Computed values

Crystal, Symmetry, Method, Remark, Result
CaAl2S4 (calcium thioaluminate), Imma, a fit to the RPA's screening (on r²SCAN's bands), -, screening wave vector 1.27 Å⁻¹
AgCd11Hg12O24(11-1), C2/m, r2SCAN, may be polar, surface formation energy 0.59 J m-2
AlMgO4Sc, R3m, r²SCAN+rVV10, -, density 3.56 g/cm^3; formation energy ΔEcp relative to the most competing phases 58 meV atom⁻¹; cohesion energy 6.45 eV atom⁻¹
Li4Cu3Mn5O16, C2/m, r2SCAN, -, enthalpy of formation -1.79 eV atom⁻¹
Y3BiO6, R-3, HSE06, -, "theoretical smallest direct band-gap energy Eg,dir 3.86 eV"
Hf3Sn, P42/n, r²SCAN+rVV10, -, theoretical electronic band gap 0.00 eV
Hg3MgSe4, P-43m, "derived from HSE06, and from the study of doping limits (r²SCAN+rVV10, against HSE06's band edges)", -, energy difference between the n-type and p-type doping limits 1.26 eV
Ba16I48Mn7Sn, P-1, r²SCAN+U+rVV10, the magnetic order is undecided, magnetic moment per atom 0.07 μ_B/atom